Calculated properties

In₂ScAlN₄ (R3m) by DFT-PBE -> calculated minimum direct band gap 1.663 eV